Computed values

Cleavage fracture on a (0001) plane decorated with Ni_Ru substitutional defects in ruthenium in P6_3/mmc, no. 194 (3.95 Ni atoms/nm² (1 per 4 primitive surface cells), charge-neutral supercell, cleaved between atomic layers 2.13 Å apart) was studied in r2SCAN (remark: not checked against measurements), where its change in the work of rigid separation from the pure host value, per nickel atom equals -0.61 eV, its critical cleavage stress σc for rigid separation equals 37.4 GPa and its relative shift of the maximum traction from the pure-crystal value equals -5.5 %.